First-principles data

r2SCAN meta-GGA gives Ba3Au3In (C2/m) a D(E$_F$) of 0.61 per eV per atom.

r2SCAN meta-GGA gives orthorhombic Pt$_2$PdAl (Fmmm) a volume per atom of 15 Å³ per atom.